Simulation summary

| Crystal | Space group | System | Theory | Unit cell dimension a [Å] | Mean nearest-neighbor distance dNN of the dopant site [Å] | per-atom volume change ΔV/V0 [%] |
|---|---|---|---|---|---|---|
| Cs2ReCl6 (cesium hexachlororhenate) | Fm-3m, no. 225 | S atom occupying a Cl lattice site (SCl), 1 in 24 | DFT-PBEsol | 10.20 | 2.167 | -0.466 |